First-principles data

Crystal  System  Functional  Remark  Fermi contact term for ¹¹⁵In [MHz]  A_min(¹¹⁵In) (hyperfine principal value of smallest magnitude) [MHz]  Intermediate-magnitude principal value of the ¹¹⁵In hyperfine tensor [MHz]  Largest-magnitude principal value of the ¹¹⁵In hyperfine tensor [MHz]
reduced-density amorphous InGaZnO4 (ρ = 5.24 g cm⁻³)  In atom (neighbours O at 2.06, 2.12, 2.13, 2.24, 2.27 and 2.60 Å; nearest metal Ga at 3.11 Å; 4.0 Å from the defect) at an O vacancy holding one H (charge 0; as H on metal; the missing O was bonded to 2 Ga and 1 Zn; nearest metals Ga at 1.8 Å, Ga at 2.0 Å, Zn at 2.3 Å, In at 3.4 Å and In at 3.9 Å)  HSE06 on r²SCAN geometries  not checked against measurements; a learned potential made the glass; it may ionize in a larger cell; this method's Ga and In couplings were 30 to 70% too small in two measured radicals; the isotropic part lacks core polarization; this form is never the stable one in HSE06  74.5  73.5  73.7  76.4